Simulation summary

According to r2SCAN+rVV10, KNbO3 in its perovskite form (film normal (110), -2% biaxial strain, space group No. 38 (Amm2)) (remark: not checked against measurements) has an average K bond length of 2.803 Å, a shortest K–ligand distance of 2.757 Å, an effective coordination number (ECoN) of K of 11.8, a greatest distance of any K atom from its ideal site of 0.10 Å, an average Nb bond length of 1.961 Å and a shortest Nb–ligand distance of 1.880 Å.